Computed values

Calculations on TiNbGaC (No. 164) with optB88-vdW yield a density of states N(E) averaged over approximately E_F ± 0.2 eV of 0.348 states/eV per atom.